Task: estimate the RPBE result for Cu in place of W at the WSi<sub>2</sub>(110) (tetragonal) / TiN(111) (Ti-terminated) coincidence interface (one impurity atom per 0.71 nm², near-coincidence match of 4:9 surface cells, in-plane rotation 0.2°, misfit accommodated by straining TiN 1.2% and 0.4%) (remark: not checked against measurements; an idealized interface, with no sites tried inside the TiN).
Answer: energy of the solute at its most stable segregation site minus that on a substitutional site in bulk WSi<sub>2</sub> -2.12 eV

Task: estimate the DFT-r2SCAN result for the Ti_Si substitutional defect at the (114) symmetric [1-10]-tilt grain boundary in C11b WSi<sub>2</sub> (solute replacing Si at 3.1 Å from the GB plane, coverage of 1 atom per 0.82 nm²) (remark: not checked against measurements).
Answer: segregation energy relative to a substitutional site in bulk WSi<sub>2</sub> (negative = favorable segregation) -0.41 eV

Task: estimate the RPBE result for S substituting for W at the coincidence interface of tetragonal WSi2(110) with Si-terminated 3C-SiC(111) (one impurity atom per 0.71 nm², near-coincidence match of 4:9 surface cells, in-plane rotation 0.2°, misfit accommodated by straining SiC -1.7% and -2.5%) (remark: not checked against measurements; an idealized interface, with no sites tried inside the SiC; the solute relaxes over 1 Å off that site).
Answer: energy of the solute at its most stable segregation site minus that on a substitutional site in bulk WSi<sub>2</sub> -3.44 eV

Task: estimate the DFT-r2SCAN result for B occupying Si sites at the coincidence-lattice interface of tetragonal WSi<sub>2</sub>(110) against Ta-terminated TaN(0001) (WC structure) (substituting on the most open Si site, one solute atom per 0.71 nm², matched at 4:9 surface cells, rotated by 0.2°, TaN strained by 3.1% and 2.3%) (remark: not checked against measurements; an idealized interface, with no sites tried inside the TaN; the solute relaxes over 1 Å off that site).
Answer: segregation energy relative to a substitutional site in bulk WSi<sub>2</sub> (negative = favorable segregation) -0.59 eV